Crystal  System  Method  Si–Sn_LG distance (LG: leaving group) [Å]  d(Si–F) of the new bond [Å]  ∠(new ligand–central atom–leaving group) [°]
the first intermediate in the aqueous cleavage of the Si-Sn bond of SiH2(OH)-SnH3 (a cluster model of SiGeSn) by HF2⁻  3 further explicit waters, etchant at 1 mol/L, associative path; at this point: adduct  B3LYP-D4/C-PCM  2.599  1.830  88